## NdCuSn (P6₃mc, hexagonal)
r²SCAN results
remark: 4f moments left out
total magnetic moment per atom: 0.0 Bohr magnetons per atom

## Hg₃In₄S (R3̄m, rhombohedral)
r2SCAN+rVV10 results
total magnetic moment per atom: 0.0 Bohr magnetons per atom

## LiNb8O10 (I41/amd)
r2SCANh results
total magnetic moment per atom: 0.0 Bohr magnetons per atom

## BaAu2SiSe4 (I222)
r²SCAN results
total magnetic moment per atom: 0.0 Bohr magnetons per atom